Simulation summary

According to PBE0-1/3, SiGe in P-6m2 (+1% biaxial strain in the (0001) plane) has a theoretical band gap E_g of 2.06 eV. In the lab, Si0.5Ge0.5 (alloy, amorphous) shows an optical gap of 1.45 eV (film, hydrogenated a-Si,Ge:H, about 50 at.% Ge, glow discharge, Tauc plot).

At the GGA-PBEsol level, orthorhombic V2NbSi6 in C222 shows an intrinsic resistivity at 300 K of 42.4 micro-ohm cm.